| crystal | space group | theory | result |
|---|---|---|---|
| Zr2MoRu5B2 | P4/mbm | r2SCAN | electron occupation of the 2p subshell per boron atom 2.5; centroid of the occupied B 2p PDOS (E_F = 0) -4.38 eV |
| Zr₂RhIrGe₂ | Pmc2₁ | r2SCAN | electron occupation of the 4s subshell per germanium atom 1.3; centroid of the occupied Ge 4s PDOS (E_F = 0) -9.72 eV; electron occupation of the 4p subshell per germanium atom 3.0; centroid of the occupied Ge 4p PDOS (E_F = 0) -3.80 eV |
| KSb3O4Cl2 | Amm2 | r2SCAN | electron occupation of the 2p subshell per oxygen atom 5.0; occupied O 2p band center relative to the valence band maximum -3.61 eV; electron occupation of the 3p subshell per chlorine atom 5.6; occupied Cl 3p band center relative to the valence band maximum -1.77 eV |
| C₉H₁₆B₁₀N₂ | P-1 | r2SCAN+rVV10 | electron occupation of the 2p subshell per nitrogen atom 3.6; occupied N 2p band center relative to the valence band maximum -4.50 eV |